Calculated properties

crystal; space group; case; functional; remark; result
β-Si3N4; -; B_Si-Si_N complex; r2SCAN; "B_Si–Si_N(0) can rearrange into a lower defect; B_Si–Si_N can rearrange into a lower defect"; (0/1+) CTL above the VBM 1.16 eV
molybdenite (MoS2); P63/mmc, no. 194; Ti_Mo-V_Mo complex; r2SCAN; Ti_Mo–v_Mo(-3) may not be converged; (3-/2-) CTL above the VBM 1.02 eV
ilmenite ZnSnO3; -; Zn_Sn; HSE06; -; "(0/1+) CTL above the VBM 0.84 eV; donor ionization energy (0/1+) 2.51 eV; acceptor ionization energy (1-/0) 0.97 eV; (1-/0) CTL below the CBM 2.38 eV; (2-/1-) CTL above the VBM 1.29 eV; (2-/1-) CTL below the CBM 2.07 eV"
Be2Te7Cl6; Pnnm, no. 58; V_Cl, 8h position, fractional coordinates 0.14, 0.15, 0.15; DD-RSH-CAM; -; "(1-/1+) CTL above the VBM 1.17 eV; (1-/1+) CTL below the CBM 0.91 eV"